r2SCAN+rVV10 run on LiTaO3(11-20) (R3c)/Zn2V2O7(111) (C2/m) stack finished: work of separation = 1.91 J/m², shortest distance across = 1.92 Å, interface dipole = -0.245 eV
r2SCAN+rVV10 run on Ca2V2O7(100) (P-1)/Ag2BaSnS4(001) (I222) stack, lattice match 2 finished: work of separation = 0.777 J/m², shortest distance across = 2.55 Å, interface dipole = -0.631 eV
r2SCAN+rVV10 run on HoAuSn(110) (F-43m)/CuInS2(110) (I-42d) stack finished: work of separation = 1.46 J/m², shortest distance across = 2.54 Å, interface dipole = -0.787 eV
r2SCAN+rVV10 run on Im-3m W(100) on Fm-3m YN(100) (remark: this method failed a lab check: work of separation) finished: work of separation = 2.51 J/m²
r2SCAN+rVV10 run on C(100) (Fd-3m)/ScAlN2(010) (Pmc21) [wurtzite (10-10)] stack finished: work of separation = 2.70 J/m², shortest distance across = 1.53 Å, interface dipole = 3.49 eV
r2SCAN+rVV10 run on SrNb6O16(010) (Amm2)/Bi2Se3O10(100) (C2/c) stack finished: work of separation = 0.867 J/m², shortest distance across = 1.66 Å, interface dipole = -0.604 eV
r2SCAN with HSE06 band edges run on a-Al2O3/Sb3Pt interface (remark: a learned potential made the glass; doubtful) finished: hole barrier = 3.67 eV
HSE06 + spin-orbit coupling run on AlP–GaAs heterointerface grown on GaAs(110) finished: electron barrier from the first layer into the second = 0.179 eV, hole barrier from the first layer into the second = -0.923 eV, computed first layer's gap = 2.05 eV, computed second layer's gap = 1.30 eV